Simulation summary

Ca3Pt4Ga4 (I-43m, no. 217) was studied in r2SCAN, where its electric field gradient V_zz at Pt equals -2.98 ×10²¹ V/m² and its η_Q(Pt) equals 0.00. IrPtB (Fdd2, no. 43) was studied in r2SCAN, where its electric field gradient V_zz at Ir equals -11.9 ×10²¹ V/m², its η_Q(Ir) equals 0.81, its magnitude of e²qQ/h at the Ir site equals 234 MHz, its position of the highest-frequency peak in the iridium NQR spectrum equals 129 MHz, its electric field gradient V_zz at Pt equals 4.36 ×10²¹ V/m² and its η_Q(Pt) equals 0.81. CsCaIrCl6 (P312, no. 149) was studied in r2SCAN+rVV10, where its electric field gradient V_zz at Ir equals 0.40 ×10²¹ V/m², its η_Q(Ir) equals 0.00, its magnitude of e²qQ/h at the Ir site equals 7.84 MHz and its position of the highest-frequency peak in the iridium NQR spectrum equals 3.92 MHz. Y2Cu2Au (P4/mbm, no. 127) was studied in r2SCAN, where its electric field gradient V_zz at Au equals 24.5 ×10²¹ V/m², its η_Q(Au) equals 0.00, its magnitude of e²qQ/h at the Au site equals 324 MHz and its position of the highest-frequency peak in the gold NQR spectrum equals 162 MHz. Within r2SCAN, Co5Ni5Pt2 (C2/m, no. 12) is found to have an electric field gradient V_zz at Pt of 5.61 ×10²¹ V/m² and a η_Q(Pt) of 0.08. Within r2SCAN+U, Ba3NiO4 (R-3, no. 148) is found to have an electric field gradient V_zz at Ba of -10.4 ×10²¹ V/m², a η_Q(Ba) of 0.94, a magnitude of e²qQ/h at the Ba site of 59.3 MHz, a position of the highest-frequency peak in the barium NQR spectrum of 33.7 MHz, an electric field gradient V_zz at Ni of -5.79 ×10²¹ V/m² and a η_Q(Ni) of 0.00. Within r2SCAN, Gd4IrIn (F-43m, no. 216) is found to have an electric field gradient V_zz at Ir of 27.7 ×10²¹ V/m², a η_Q(Ir) of 0.27, a magnitude of e²qQ/h at the Ir site of 547 MHz and a position of the highest-frequency peak in the iridium NQR spectrum of 277 MHz. Within r2SCAN, LaNiPtGa2 (P4/nmm, no. 129) is found to have an electric field gradient V_zz at Pt of -2.64 ×10²¹ V/m² and a η_Q(Pt) of 0.00. ZrIr (P21/m, no. 11) was studied in r2SCAN, where its electric field gradient V_zz at Ir equals 8.10 ×10²¹ V/m² and its η_Q(Ir) equals 0.31. Within r2SCAN+U, MoOF2 (I4/m, no. 87) is found to have an electric field gradient V_zz at O of -0.60 ×10²¹ V/m², a η_Q(O) of 0.00, a magnitude of e²qQ/h at the O site of 0.371 MHz, a position of the highest-frequency peak in the oxygen NQR spectrum of 0.111 MHz, an electric field gradient V_zz at F of 13.4 ×10²¹ V/m² and a η_Q(F) of 0.20. ZrIr2In7 (I4/mmm, no. 139) was studied in r2SCAN, where its electric field gradient V_zz at Ir equals -4.85 ×10²¹ V/m² and its η_Q(Ir) equals 0.00. Within r2SCAN, TaIrGa (P-6m2) is found to have an electric field gradient V_zz at Ir of 11.5 ×10²¹ V/m² and a η_Q(Ir) of 0.00. PdPt2Ag (R-3m, no. 166) was studied in r2SCAN, where its electric field gradient V_zz at Pd equals -0.64 ×10²¹ V/m², its magnitude of e²qQ/h at the Pd site equals 10.3 MHz, its position of the highest-frequency peak in the palladium NQR spectrum equals 3.09 MHz, its electric field gradient V_zz at Pt equals -7.79 ×10²¹ V/m² and its η_Q(Pt) equals 0.00. Ag2Au3F6 (R-3c, no. 167) was studied in r2SCAN, where its electric field gradient V_zz at Au equals -9.10 ×10²¹ V/m², its η_Q(Au) equals 0.02, its magnitude of e²qQ/h at the Au site equals 120 MHz and its position of the highest-frequency peak in the gold NQR spectrum equals 60.2 MHz. Ba8IrPd3 (C222) was studied in r2SCAN, where its electric field gradient V_zz at Ir equals 2.32 ×10²¹ V/m², its η_Q(Ir) equals 0.15, its magnitude of e²qQ/h at the Ir site equals 45.8 MHz and its position of the highest-frequency peak in the iridium NQR spectrum equals 23.0 MHz. VCoIr2 (P4/mmm) was studied in r2SCAN, where its electric field gradient V_zz at Ir equals 11.8 ×10²¹ V/m², its η_Q(Ir) equals 0.18, its magnitude of e²qQ/h at the Ir site equals 233 MHz and its position of the highest-frequency peak in the iridium NQR spectrum equals 117 MHz. Within r2SCAN, ScCoIr (Imma, no. 74) is found to have an electric field gradient V_zz at Ir of -30.8 ×10²¹ V/m², a η_Q(Ir) of 0.20, a magnitude of e²qQ/h at the Ir site of 607 MHz and a position of the highest-frequency peak in the iridium NQR spectrum of 306 MHz. Within r2SCAN, ordered Ta0.5Nb0.5Ni2Ir (Amm2, no. 38) is found to have an electric field gradient V_zz at Ir of 15.5 ×10²¹ V/m², a η_Q(Ir) of 0.19, a magnitude of e²qQ/h at the Ir site of 306 MHz and a position of the highest-frequency peak in the iridium NQR spectrum of 154 MHz. Ti6Mn5Au (Immm) was studied in r2SCAN, where its electric field gradient V_zz at Au equals 1.59 ×10²¹ V/m², its η_Q(Au) equals 0.18, its magnitude of e²qQ/h at the Au site equals 21.0 MHz and its position of the highest-frequency peak in the gold NQR spectrum equals 10.5 MHz. Within r2SCAN, LaIr2Zn5 (Immm, no. 71) is found to have an electric field gradient V_zz at Ir of 5.51 ×10²¹ V/m² and a η_Q(Ir) of 0.58. Within r2SCAN, SrPtSn2 (Cmcm) is found to have an electric field gradient V_zz at Pt of -6.34 ×10²¹ V/m² and a η_Q(Pt) of 0.45. Within r2SCAN, Ca2Pt4Zn5 (Fmmm, no. 69) is found to have an electric field gradient V_zz at Pt of -8.56 ×10²¹ V/m² and a η_Q(Pt) of 0.05. ScMgPt2 (Cmmm, no. 65) was studied in r2SCAN, where its electric field gradient V_zz at Pt equals -13.2 ×10²¹ V/m² and its η_Q(Pt) equals 0.17. Within r2SCAN, LaNi3Pt2 (Cmmm) is found to have an electric field gradient V_zz at Pt of -28.5 ×10²¹ V/m² and a η_Q(Pt) of 0.67. Within r2SCAN+rVV10, Rb2K2HgBi2 (R-3m, no. 166) is found to have an electric field gradient V_zz at Hg of -59.6 ×10²¹ V/m², a η_Q(Hg) of 0.00, a magnitude of e²qQ/h at the Hg site of 557 MHz and a position of the highest-frequency peak in the mercury NQR spectrum of 279 MHz. SrHgI2 (R-3m, no. 166) was studied in r2SCAN+rVV10, where its electric field gradient V_zz at Hg equals -1.09 ×10²¹ V/m² and its η_Q(Hg) equals 0.00. Within r2SCAN+rVV10, CsHgAsSe3 (P21/c, no. 14) is found to have an electric field gradient V_zz at Hg of 45.5 ×10²¹ V/m² and a η_Q(Hg) of 0.08. Within r2SCAN+rVV10, Ac2IrTe (R-3m, no. 166) is found to have an electric field gradient V_zz at Ir of -9.37 ×10²¹ V/m², a η_Q(Ir) of 0.00, a magnitude of e²qQ/h at the Ir site of 185 MHz and a position of the highest-frequency peak in the iridium NQR spectrum of 92.5 MHz. Within r2SCAN, CaAu2Zn4 (P42/mnm) is found to have an electric field gradient V_zz at Au of 31.7 ×10²¹ V/m² and a η_Q(Au) of 0.13. La11Au4In9 (Cmmm) was studied in r2SCAN, where its electric field gradient V_zz at Au equals 28.3 ×10²¹ V/m², its η_Q(Au) equals 0.28, its magnitude of e²qQ/h at the Au site equals 374 MHz and its position of the highest-frequency peak in the gold NQR spectrum equals 189 MHz. Within r2SCAN+rVV10, BiPtTe (P3m1) is found to have an electric field gradient V_zz at Pt of 6.98 ×10²¹ V/m² and a η_Q(Pt) of 0.00. Sc8Ni2Ir (C2/m) was studied in r2SCAN, where its electric field gradient V_zz at Ir equals 14.0 ×10²¹ V/m² and its η_Q(Ir) equals 0.61.